First-principles data

At the RPBE on rescaled r²SCAN geometries level, the interstitial-substitutional H-S pair (S on the Ru site) in ruthenium (Ru) (P6₃/mmc) (96-site supercell, pair distance 2.17 Å, no shared host neighbors, H coordinated to 3 Ru) (remark: not checked against measurements) shows an Eb (positive if bound) of 0.066 eV.

According to RPBE on rescaled r²SCAN geometries, the Al-H pair (Al on Mo's site and interstitial H) in Mo (Im-3m) (108-site supercell, 4.76 Å apart, sharing 1 host neighbour, H beside 4 Mo) (remark: not checked against measurements) has an Eb (positive if bound) of 0.037 eV.